At the r²SCAN+rVV10 level, AlN(0001), with NH2 on three in four of the top Al atoms and NH3 on the rest, after replacing 3.0 NH2 per nm² by Br (1.00 nm² cell) (remark: a rebuilt layer, which a real surface needn't reach; from a provisional projection; the polar slab has an unscreened field) shows a ⟨ICOHP⟩ of Br–Al bonds, added Br bound to 1 Al of -5.92 eV and a mean ICOBI per Br–Al bond, added Br with 1 Al neighbors of 0.77.